Relaxed structures from a DFT study of interstitial O near the interface of amorphous HfO2 on amorphous Al2O3

They can include metastable forms and reference structures, such as a clean host or a free molecule. Learned potentials proposed many of the starting structures, and made any amorphous part.

A periodic cell (Al52Hf40O159, charge +1, net moment 1 μB), relaxed in HSE06:
251
Lattice="11 0 0 0 11 0 0 0 23.3476" pbc="T T T"
Al 3.322 7.151 0.049
O 0.757 4.494 0.154
Hf 0.061 6.529 0.269
Hf 1.205 9.474 0.314
Hf 4.685 2.231 0.437
O 9.67 3.063 0.512
O 3.773 5.431 0.541
O 2.435 0.138 0.565
O 7.132 7.243 0.619
Hf 8.161 1.832 0.798
Hf 4.495 9.976 1.048
O 10.038 8.197 1.142
Hf 8.058 8.928 1.053
O 1.771 7.608 1.193
O 4.412 7.804 1.385
O 8.596 10.977 1.472
O 7.465 4.956 1.584
O 0.972 1.894 1.682
Hf 5.356 5.75 1.845
O 6.322 9.809 1.791
O 4.406 1.064 2.023
O 5.052 3.689 1.963
O 10.178 5.578 2.007
Hf 0.049 3.716 2.126
O 0.853 9.909 2.301
O 7.057 1.74 2.618
Hf 2.318 0.673 2.761
O 3.428 9.863 2.803
O 1.667 4.357 2.967
Hf 2.884 7.917 3.135
Hf 10.632 8.44 3.122
O 8.441 9.03 3.138
Hf 8.466 5.249 3.307
O 3.897 6.204 3.331
Hf 7.421 10.878 3.346
O 9.553 3.46 3.546
O 6.605 6.416 3.503
Hf 5.29 2.544 3.662
O 1.111 7.272 3.656
O 3.439 1.829 4.111
O 9.415 6.976 4.125
O 7.117 3.963 4.356
O 8.96 0.546 4.507
O 1.265 0.775 4.471
Hf 2.646 4.936 4.521
O 4.573 4.169 4.579
Hf 7.479 7.922 4.7
O 6.355 9.717 4.667
O 10.711 9.192 4.96
Hf 8.399 2.494 5.076
O 6.462 1.553 5.19
O 3.201 8.178 5.211
Hf 10.756 0.1 5.541
Hf 5.84 5.509 5.531
O 1.823 3.426 5.557
O 7.843 6.042 5.724
O 5.777 7.529 5.823
O 1.413 5.997 5.868
O 4.166 0.22 6.04
Hf 4.701 9.284 5.982
Hf 2.605 1.575 6.092
Hf 10.43 7.213 6.064
O 10.274 2.045 6.201
O 10.133 5.14 6.205
O 8.572 8.603 6.204
O 3.96 5.561 6.606
O 1.407 0.015 6.892
O 4.276 2.743 6.855
O 8.172 3.187 6.927
Hf 0.715 4.176 7.069
Hf 5.63 1.223 7.229
Hf 2.642 7.043 7.168
O 0.85 8.228 7.159
O 6.362 4.995 7.452
Hf 8.472 5.122 7.519
O 9.915 10.601 7.462
O 7.723 0.838 7.612
Hf 7.953 9.844 7.598
O 5.914 10.088 7.598
O 3.773 8.72 7.772
O 1.627 2.45 7.863
O 9.566 6.986 7.898
Hf 9.447 1.827 8.112
Hf 4.718 4.176 8.25
O 1.737 5.415 8.321
Hf 0.665 9.882 8.415
O 10.122 3.853 8.452
O 3.908 0.763 8.655
O 5.899 2.555 8.815
O 2.026 7.828 9.138
O 0.007 0.826 9.396
O 4.138 5.983 9.388
O 8.321 9.252 9.399
Hf 4.293 9.893 9.444
Hf 2.196 1.59 9.624
O 3.341 3.428 9.628
O 8.361 5.51 9.56
O 2.133 10.408 9.8
Hf 9.374 7.385 9.92
O 8.895 2.234 10.02
O 10.909 8.8 10.03
O 5.797 8.495 10.073
Hf 2.375 5.079 10.237
O 1.735 7.197 10.218
O 5.828 0.023 10.403
O 0.871 3.824 10.565
Hf 9.574 4.127 10.563
Hf 5.458 2.071 10.762
O 5.531 4.074 10.977
Hf 4.713 7.076 10.969
O 10.425 6.082 11.075
O 3.539 8.783 11.122
Hf 7.226 9.707 11.114
Hf 10.168 0.937 11.319
O 3.643 1.488 11.256
O 1.246 1.476 11.627
O 8.379 7.97 11.559
Hf 1.433 9.041 11.556
O 8.248 0.332 11.789
O 3.169 6.006 11.955
O 10.181 2.787 12.127
O 8.264 4.454 12.108
O 6.244 6.498 12.122
Al 6.542 4.729 12.174
O 10.908 10.193 12.202
Al 0.881 3.234 12.251
O 6.401 2.085 12.637
Al 2.703 1.247 12.757
Al 10.728 6.302 12.812
O 1.073 7.508 12.895
Al 7.529 7.395 13.04
O 6.79 9.14 13.028
O 0.651 4.822 13.132
O 2.098 10.441 13.21
Al 8.061 1.384 13.336
O 2.241 2.952 13.377
O 9.067 6.377 13.618
Al 2.726 6.622 13.627
O 4.181 0.669 13.678
O 9.78 0.805 13.707
O 6.594 4.598 13.942
Al 0.268 10.74 13.937
Al 8.378 4.58 14.04
O 3.542 8.215 13.972
Al 5.574 1.591 14.151
O 8.593 2.84 14.321
Al 3.558 10.035 14.293
O 4.366 5.885 14.445
O 6.963 0.521 14.524
Al 1.499 4.117 14.709
Al 6.796 9.758 14.696
O 6.745 7.337 14.772
O 0.85 1.235 14.889
Al 10.177 2.156 14.936
Al 4.885 7.547 15.019
O 1.955 5.86 15.091
Al 5.349 4.625 15.155
O 10.79 9.67 15.248
O 5.139 9.523 15.312
O 5.177 2.816 15.391
O 10.799 3.845 15.353
O 8.197 9.209 15.632
O 8.419 5.226 15.838
O 3.021 10.808 15.8
Al 8.192 7.328 15.92
O 2.367 3.207 16.009
Al 2.17 1.359 16.058
O 9.963 7.106 16.241
O 9.633 1.229 16.343
Al 9.302 10.431 16.38
Al 10.226 5.209 16.473
Al 0.041 8.476 16.533
O 4.296 7.34 16.678
Al 2.263 6.272 16.831
O 5.823 4.901 16.893
Al 4.32 10.315 17.017
Al 5.485 2.403 17.157
O 1.61 7.936 17.173
Al 7.605 4.675 17.348
O 5.278 0.733 17.352
O 7.224 2.865 17.361
O 0.714 5.518 17.373
O 7.342 7.167 17.504
Al 8.485 1.669 17.572
O 7.989 10.992 17.614
O 10.33 9.711 17.656
O 2.473 1.556 17.762
Al 2.525 3.396 17.799
Al 5.597 7.619 17.821
O 3.177 5.181 17.908
O 9.586 4.39 17.967
O 5.511 9.338 18.027
O 2.949 10.072 18.223
O 4.394 3.173 18.422
Al 4.882 4.982 18.466
Al 2.107 8.662 18.714
Al 6.851 10.26 18.7
O 1.164 3.548 18.969
Al 0.148 5.045 19.05
O 9.104 2.062 19.141
O 7.604 5.129 19.085
O 5.299 6.582 19.186
Al 2.68 0.511 19.264
Al 8.006 6.976 19.278
Al 10.689 10.385 19.251
O 9.723 6.878 19.537
O 7.653 8.871 19.495
O 0.854 0.637 19.569
Al 8.807 3.844 19.599
O 0.664 8.989 19.694
O 1.112 6.246 19.996
O 3.043 7.919 19.976
O 6.694 0.43 20.105
Al 1.001 2.308 20.212
O 2.751 1.993 20.297
O 5.348 4.433 20.285
Al 3.975 3.21 20.402
O 9.445 10.797 20.397
Al 8.252 1.284 20.535
Al 0.005 7.552 20.477
O 10.26 4.216 20.56
O 3.764 10.64 20.561
Al 2.688 6.307 20.81
O 7.831 3.045 20.882
Al 5.724 6.094 20.988
O 7.259 6.992 21
O 2.985 4.528 21.145
Al 7.254 8.732 21.195
Al 3.982 8.885 21.159
Al 5.276 0.287 21.267
O 5.056 2.237 21.449
O 5.668 9.373 21.515
Al 6.374 3.49 21.656
O 4.324 6.963 21.736
O 0.487 2.409 21.923
Al 9.553 10.643 22.136
O 0.103 8.079 22.192
O 8.478 1.015 22.315
Al 10.383 3.864 22.352
O 6.4 5.1 22.417
O 8.399 9.317 22.423
O 1.95 6.336 22.465
O 9.456 5.537 22.735
O 3.144 8.96 22.811
Al 2.513 4.548 22.914
O 0.102 10.951 22.873
O 5.153 0.346 23.05
Al 1.347 1.529 23.289
O 6.604 2.711 23.311
O 2.825 2.781 23.255
Al 7.786 5.721 23.33

A periodic cell (Al52Hf40O159), relaxed in HSE06:
251
Lattice="11 0 0 0 11 0 0 0 23.3476" pbc="T T T"
Al 3.318 7.17 0.002
O 0.761 4.525 0.154
Hf 0.053 6.562 0.241
Hf 1.195 9.517 0.337
Hf 4.698 2.299 0.432
O 2.408 0.188 0.519
O 9.675 3.078 0.515
O 3.769 5.462 0.516
O 7.144 7.254 0.627
Hf 8.168 1.846 0.79
Hf 4.53 9.994 0.957
O 1.751 7.62 1.149
Hf 8.077 8.941 1.066
O 10.066 8.236 1.153
O 4.43 7.827 1.318
O 8.598 10.988 1.466
O 7.467 4.972 1.588
O 1.003 1.954 1.685
O 6.33 9.825 1.786
Hf 5.352 5.817 1.855
O 4.399 1.15 1.996
O 5.06 3.756 1.957
O 10.18 5.64 2.012
Hf 0.082 3.783 2.158
O 0.879 9.877 2.345
O 7.055 1.758 2.604
O 3.428 9.935 2.614
Hf 2.358 0.729 2.749
Hf 2.902 7.998 3.045
O 1.634 4.421 3.075
Hf 10.668 8.356 3.155
O 8.459 9.032 3.155
Hf 8.442 5.268 3.318
O 3.903 6.276 3.308
Hf 7.419 10.895 3.35
O 6.612 6.459 3.504
O 9.557 3.499 3.551
Hf 5.301 2.637 3.665
O 1.187 7.208 3.687
O 3.495 1.833 4.135
O 9.434 6.964 4.193
O 7.107 3.975 4.346
O 8.979 0.585 4.486
O 1.278 0.865 4.451
O 4.533 4.241 4.607
Hf 2.623 5.164 4.619
Hf 7.484 7.934 4.733
O 6.386 9.756 4.708
O 3.249 8.547 4.917
O 10.775 9.17 4.985
Hf 8.4 2.526 5.075
O 6.471 1.583 5.168
Hf 10.778 0.121 5.488
O 1.921 3.524 5.593
Hf 5.745 5.562 5.635
O 7.77 6.056 5.776
O 5.782 7.593 5.855
O 1.332 6.064 6.05
Hf 4.662 9.29 5.993
O 4.191 0.271 6.077
Hf 2.64 1.629 6.097
Hf 10.512 7.195 6.12
O 10.291 2.089 6.214
O 10.067 5.116 6.195
O 8.594 8.612 6.228
O 3.828 5.889 6.437
O 1.413 0.03 6.835
O 8.127 3.194 6.937
O 4.369 2.83 6.991
Hf 0.654 4.138 7.035
Hf 5.669 1.245 7.185
O 0.914 8.205 7.333
O 9.908 10.631 7.405
O 7.747 0.83 7.534
O 6.299 5.03 7.528
Hf 8.435 5.126 7.531
Hf 2.576 6.96 7.645
Hf 7.943 9.84 7.59
O 5.901 10.124 7.658
O 1.616 2.432 7.847
O 3.715 8.706 7.806
O 9.563 6.954 7.911
Hf 9.436 1.818 8.115
O 1.538 5.336 8.405
Hf 0.635 9.944 8.364
O 10.09 3.819 8.463
O 3.881 0.813 8.645
Hf 4.914 4.024 8.601
O 6.019 2.359 8.921
O 4.141 5.876 9.263
O 10.97 0.805 9.393
O 8.422 9.254 9.381
Hf 4.301 9.954 9.376
Hf 2.226 1.666 9.619
O 8.411 5.468 9.616
O 3.253 3.498 9.708
O 2.137 10.367 9.706
O 2.336 7.315 9.925
Hf 9.433 7.346 9.917
O 0.026 8.673 9.934
O 5.794 8.464 9.969
O 8.893 2.221 10.051
Hf 2.236 5.204 10.282
O 5.879 10.973 10.363
O 0.848 3.719 10.535
Hf 9.64 4.064 10.571
O 5.745 3.981 10.8
Hf 4.491 7.169 10.802
Hf 5.602 1.909 10.88
O 10.655 6.029 10.938
Hf 7.226 9.616 11.034
O 3.673 9.019 11.201
Hf 10.198 0.853 11.334
O 3.726 1.474 11.251
Hf 1.576 8.962 11.333
O 8.267 7.844 11.491
O 1.303 1.41 11.59
O 8.257 0.247 11.759
O 3.31 5.878 11.972
O 6.056 6.511 12.04
Al 6.563 4.815 12.071
O 10.998 10.114 12.107
O 10.219 2.726 12.171
Al 0.947 3.128 12.218
O 8.351 4.612 12.232
Al 0.087 6.283 12.63
Al 2.758 1.166 12.737
O 6.465 1.997 12.709
O 1.389 7.45 12.699
O 0.827 4.758 13.017
Al 7.258 7.464 12.965
O 6.71 9.183 12.973
O 2.123 10.427 13.228
Al 8.075 1.192 13.355
O 2.275 2.841 13.387
O 4.246 0.599 13.647
Al 2.834 6.561 13.595
O 9.951 7.127 13.617
O 9.809 0.681 13.671
O 6.491 4.514 13.854
O 8.634 6.743 13.948
Al 0.323 10.623 13.891
O 3.552 8.186 14.004
Al 8.243 4.355 14.069
Al 5.612 1.497 14.208
O 8.556 2.666 14.316
Al 3.559 10.008 14.295
O 4.348 5.835 14.517
O 6.972 0.401 14.567
Al 1.526 4.085 14.664
Al 6.74 9.631 14.715
O 6.558 7.452 14.779
O 0.838 1.177 14.879
Al 10.206 2.074 14.882
O 1.947 5.84 15.044
Al 4.793 7.52 15.089
O 10.793 3.812 15.239
Al 5.315 4.544 15.153
O 10.803 9.617 15.248
O 5.196 2.728 15.434
O 5.086 9.531 15.378
O 8.195 9.177 15.617
O 8.403 5.056 15.766
Al 8.178 7.321 15.792
O 3.044 10.846 15.79
Al 2.149 1.353 16.04
O 2.361 3.196 15.993
O 9.652 1.201 16.325
O 9.896 7.024 16.318
Al 10.223 5.157 16.42
Al 9.299 10.402 16.357
Al 10.986 8.404 16.526
O 4.204 7.304 16.731
Al 2.273 6.25 16.797
O 5.812 4.861 16.874
Al 4.302 10.304 17.018
Al 5.501 2.353 17.211
O 1.567 7.892 17.164
Al 7.598 4.667 17.332
O 0.727 5.447 17.315
O 7.231 2.841 17.386
O 7.316 7.108 17.42
O 5.317 0.676 17.471
Al 8.516 1.657 17.559
O 10.305 9.674 17.647
O 7.989 10.99 17.59
O 2.471 1.553 17.747
Al 2.508 3.389 17.785
Al 5.583 7.591 17.8
O 9.584 4.373 17.937
O 3.17 5.15 17.9
O 5.47 9.298 18.018
O 2.912 10.066 18.199
O 4.394 3.15 18.428
Al 4.877 4.96 18.456
Al 6.781 10.303 18.637
Al 2.083 8.644 18.681
O 1.149 3.531 18.957
Al 0.146 5.033 19.009
O 9.134 2.048 19.132
O 7.607 5.128 19.064
Al 2.664 0.506 19.249
O 5.298 6.562 19.164
Al 7.991 6.992 19.225
Al 10.673 10.369 19.233
O 7.599 8.887 19.437
O 9.704 6.893 19.503
O 0.837 0.63 19.555
Al 8.809 3.839 19.579
O 0.659 8.985 19.682
O 1.102 6.251 19.944
O 3.041 7.923 19.941
O 6.69 0.432 20.091
Al 0.984 2.299 20.205
O 2.735 1.989 20.292
O 5.34 4.438 20.273
Al 3.96 3.212 20.392
O 9.432 10.777 20.388
Al 8.253 1.276 20.517
O 10.254 4.224 20.547
Al 10.986 7.548 20.45
O 3.775 10.649 20.524
O 7.817 3.035 20.839
Al 2.679 6.315 20.767
Al 5.729 6.104 20.965
O 7.25 7.019 20.958
O 2.972 4.541 21.115
Al 3.975 8.896 21.127
Al 5.274 0.315 21.248
Al 7.24 8.758 21.154
O 5.056 2.256 21.426
O 5.654 9.391 21.533
Al 6.378 3.504 21.629
O 4.323 6.977 21.701
O 0.482 2.423 21.92
Al 9.532 10.635 22.129
O 0.056 8.073 22.161
O 8.475 1.025 22.299
Al 10.378 3.881 22.356
O 6.419 5.117 22.385
O 1.943 6.358 22.42
O 8.37 9.32 22.416
O 9.448 5.54 22.729
O 3.126 8.982 22.774
Al 2.511 4.584 22.891
O 0.064 10.947 22.884
O 5.173 0.409 23.026
O 2.833 2.825 23.232
Al 1.359 1.586 23.291
O 6.622 2.745 23.29
Al 7.784 5.726 23.336

A periodic cell (Al52Hf40O159), relaxed in HSE06:
251
Lattice="11 0 0 0 11 0 0 0 23.3476" pbc="T T T"
Al 3.329 7.162 0.023
O 0.773 4.504 0.153
Hf 0.072 6.542 0.247
Hf 1.207 9.485 0.33
Hf 4.699 2.259 0.446
O 9.684 3.073 0.508
O 3.783 5.443 0.519
O 2.435 0.15 0.572
O 7.176 7.25 0.591
Hf 8.176 1.85 0.787
Hf 8.09 8.931 1.041
Hf 4.519 9.99 1.023
O 1.788 7.605 1.147
O 10.099 8.243 1.12
O 4.432 7.83 1.343
O 8.635 10.995 1.448
O 7.473 4.95 1.559
O 0.995 1.918 1.694
O 6.36 9.83 1.73
Hf 5.348 5.772 1.856
O 4.422 1.106 2.024
O 5.064 3.721 1.964
O 10.186 5.614 1.99
Hf 0.082 3.752 2.149
O 0.923 9.852 2.338
O 7.074 1.76 2.598
Hf 2.36 0.712 2.787
O 3.486 9.912 2.774
O 1.657 4.377 3.038
Hf 2.88 7.969 3.081
Hf 10.653 8.378 3.131
O 8.472 9.018 3.11
Hf 8.447 5.248 3.287
O 3.893 6.248 3.291
Hf 7.476 10.9 3.307
O 9.563 3.481 3.537
O 6.62 6.431 3.474
O 1.146 7.201 3.61
Hf 5.306 2.6 3.684
O 3.458 1.885 4.126
O 9.41 6.954 4.149
O 7.133 3.982 4.355
O 8.992 0.563 4.48
O 1.295 0.825 4.484
O 4.56 4.216 4.597
Hf 2.636 5.094 4.584
O 6.371 9.75 4.566
Hf 7.463 7.933 4.683
O 10.755 9.183 4.94
Hf 8.415 2.511 5.083
O 3.151 8.331 5.076
O 6.484 1.587 5.187
Hf 10.79 0.108 5.528
O 1.889 3.538 5.634
Hf 5.756 5.555 5.622
O 7.775 6.098 5.793
O 5.748 7.602 5.761
Hf 4.686 9.372 5.842
O 1.304 6.097 5.917
O 4.189 0.321 6.01
Hf 10.407 7.223 6.087
Hf 2.641 1.67 6.156
O 10.256 2.046 6.184
O 10.09 5.138 6.228
O 8.575 8.65 6.163
O 3.839 5.846 6.383
O 1.419 0.066 6.906
O 8.144 3.203 6.941
O 4.356 2.807 7.04
Hf 0.723 4.27 7.12
Hf 5.665 1.225 7.208
Hf 2.582 7.193 7.203
O 0.798 8.277 7.225
O 9.929 10.609 7.436
O 6.28 5.016 7.514
Hf 8.428 5.137 7.522
O 5.957 10.104 7.488
O 7.767 0.838 7.573
O 3.74 8.897 7.567
Hf 7.962 9.846 7.589
O 1.571 2.488 7.883
O 9.516 7.005 7.897
Hf 9.469 1.837 8.103
O 1.678 5.576 8.368
Hf 0.642 9.928 8.424
O 10.119 3.862 8.46
O 3.841 0.724 8.64
Hf 4.964 4.035 8.696
O 6.007 2.318 8.956
O 2.738 7.943 9.238
O 10.964 0.811 9.403
O 8.364 9.262 9.409
Hf 4.161 9.826 9.406
Hf 2.213 1.612 9.618
O 3.234 3.45 9.637
O 8.367 5.498 9.564
O 4.245 5.825 9.562
O 2.085 10.418 9.837
Hf 9.416 7.372 9.911
O 8.889 2.23 10.019
O 5.713 8.438 10.036
O 0.036 8.673 9.986
Hf 2.333 5.148 10.251
O 2.222 7.287 10.377
O 5.78 10.901 10.364
O 0.822 3.866 10.588
Hf 9.578 4.116 10.56
O 5.666 3.91 10.817
Hf 5.593 1.833 10.902
Hf 4.492 7.182 11.025
O 10.435 6.075 11.085
Hf 7.182 9.612 11.07
Hf 10.133 0.918 11.319
O 3.692 1.517 11.268
O 3.614 9.058 11.371
O 8.313 7.884 11.51
Hf 1.492 9.03 11.55
O 1.254 1.485 11.601
O 8.17 0.315 11.769
O 10.163 2.759 12.137
O 8.222 4.454 12.088
Al 6.489 4.737 12.088
O 3.154 5.84 12.093
O 6.106 6.483 12.083
Al 0.864 3.23 12.248
O 10.898 10.173 12.163
Al 2.702 1.244 12.742
O 6.406 2.058 12.748
Al 10.709 6.293 12.823
O 1.065 7.483 12.907
Al 7.452 7.336 13
O 6.785 9.097 13.01
O 0.583 4.791 13.172
O 2.058 10.458 13.241
Al 8.046 1.328 13.366
O 2.205 2.924 13.394
O 9.016 6.367 13.611
O 4.18 0.643 13.674
O 9.757 0.767 13.696
Al 2.685 6.571 13.667
O 6.538 4.585 13.88
Al 0.257 10.712 13.918
Al 8.326 4.55 13.995
O 3.494 8.174 14.012
Al 5.565 1.526 14.235
O 8.573 2.815 14.318
Al 3.531 10.008 14.275
O 4.329 5.86 14.531
O 6.962 0.452 14.561
Al 1.467 4.082 14.716
Al 6.784 9.681 14.688
O 6.703 7.321 14.763
O 0.812 1.209 14.907
Al 10.16 2.131 14.931
Al 4.844 7.522 15.048
O 1.906 5.822 15.118
Al 5.345 4.601 15.152
O 10.767 9.642 15.232
O 5.119 9.495 15.305
O 5.176 2.797 15.415
O 10.783 3.8 15.387
O 8.187 9.162 15.633
O 8.385 5.202 15.816
O 3.014 10.795 15.79
Al 8.18 7.278 15.885
O 2.356 3.184 16.012
Al 2.148 1.336 16.055
O 9.953 7.069 16.222
O 9.601 1.2 16.328
Al 9.279 10.402 16.366
Al 10.207 5.179 16.462
Al 0.019 8.45 16.516
O 4.28 7.35 16.715
Al 2.228 6.243 16.842
O 5.817 4.879 16.897
Al 4.314 10.295 17.002
Al 5.475 2.395 17.176
O 1.589 7.915 17.163
O 5.26 0.723 17.325
O 7.214 2.846 17.381
Al 7.599 4.661 17.35
O 0.684 5.497 17.385
O 7.342 7.145 17.492
Al 8.477 1.648 17.57
O 10.316 9.692 17.643
O 7.979 10.973 17.611
O 2.457 1.537 17.76
Al 2.509 3.374 17.799
Al 5.603 7.616 17.824
O 3.159 5.165 17.914
O 9.551 4.368 17.95
O 5.513 9.335 18.027
O 2.944 10.059 18.21
O 4.377 3.161 18.425
Al 4.869 4.979 18.461
Al 2.104 8.647 18.693
Al 6.855 10.242 18.703
O 1.145 3.531 18.968
O 9.116 2.042 19.131
Al 0.132 5.037 19.056
O 7.598 5.122 19.09
O 5.3 6.576 19.182
Al 10.685 10.37 19.236
Al 2.677 0.497 19.257
Al 8.01 6.961 19.269
O 9.73 6.849 19.515
O 7.66 8.856 19.489
O 0.851 0.619 19.571
Al 8.8 3.826 19.589
O 0.66 8.975 19.67
O 1.115 6.237 19.981
O 3.043 7.916 19.959
O 6.697 0.421 20.095
Al 0.997 2.292 20.213
O 2.747 1.982 20.29
O 5.34 4.431 20.272
Al 3.968 3.203 20.392
O 9.447 10.784 20.388
Al 8.255 1.272 20.525
Al 0.006 7.541 20.459
O 3.774 10.638 20.539
O 10.25 4.203 20.554
Al 2.693 6.304 20.791
O 7.815 3.026 20.851
Al 5.731 6.09 20.975
O 7.265 6.99 20.99
O 2.983 4.525 21.129
Al 3.985 8.886 21.144
Al 7.258 8.727 21.194
Al 5.275 0.297 21.257
O 5.06 2.236 21.423
O 5.672 9.376 21.509
Al 6.372 3.486 21.636
O 4.332 6.967 21.716
O 0.499 2.411 21.926
Al 9.562 10.647 22.131
O 0.093 8.069 22.162
O 8.492 1.023 22.301
Al 10.396 3.867 22.357
O 6.414 5.096 22.39
O 1.958 6.338 22.438
O 8.409 9.322 22.406
O 9.467 5.534 22.717
O 3.14 8.974 22.785
Al 2.522 4.559 22.903
O 0.105 10.953 22.877
O 5.147 0.373 23.034
O 2.839 2.794 23.249
Al 1.361 1.544 23.304
O 6.613 2.717 23.289
Al 7.796 5.716 23.312
